Within GGA-PBEsol, a (100) slab of VRhAs in Pnma (9.1 Å film) is found to have a workfunction of 4.12 eV.
Within PET-OMat-S (machine-learned potential), Ta2WN3 in P-6m2 is found to have a C44 of 162.5 GPa, a Poisson's ratio (Hill) of 0.261, a longitudinal sound velocity vl (polycrystalline) of 6.328 km/s, an isotropic aggregate VS of 3.597 km/s and a θD from the mean sound velocity of 538.9 K.
A (100) slab of SrCaSb in I4/mmm (12.1 Å film) was studied in r²SCAN, where its workfunction equals 2.87 eV.
Within HISS+SOC, a (101) slab of SrNi2Ga2 (about 12 Å thick (on the ordered crystal's own axes), with Si for the outermost Ga) is found to have a computed band gap of 0.00 eV.
A (110) slab of CrMnAl2 in P4mm (10.2 Å film) was studied in r²SCAN, where its mean distance to the closest neighbouring atom equals 2.397 Å, its film thickness (nucleus to nucleus) equals 8.699 Å and its smallest interatomic separation equals 2.215 Å.
Within PBEsol+DMFT, a (10-10) slab of Co3Pd in P63/mmc (8.9 Å film) is found to have a computed band gap of 0.00 eV.
A (100) slab of LaCoNiP2 in I-4m2 (3.8 Å film) was studied in GGA-PBEsol, where its total magnetic moment per atom equals 0.00 μ_B/atom.
Within EAM (force field), Ag6Au2Al in Immm is found to have a V/N of 16.8 Å3/atom.